Calculated properties

Crystal  Symmetry  Case  Functional  Electron affinity [eV]
SrMo₃O₁₄P₂ (101̄) surface  P2₁/m, #11  terminated by O over MoO₃, from the bulk band edges  r2SCAN+U  3.97
K3GaTe3  P21/c  (010) surface, ending in KTe over KTe and K, from the bulk band edges  r2SCAN+rVV10  2.72